Simulation summary

Crystal	Space group	Functional	Remark	Highest zone-center phonon frequency [cm⁻¹]
CaAgP	P63/mmc	DFT-r2SCAN	without LO-TO splitting	265
AgCuGa<sub>2</sub>O<sub>4</sub>	P-6m2	DFT-PBEsol	without LO-TO splitting	725